Calculated properties

PBEsol predicts that the Σ59 (3 3 10)[1-10] symmetric tilt grain boundary in bcc W (remark: the same calculation in r2SCAN missed its lab check) has a grain boundary energy of 2.672 J m⁻².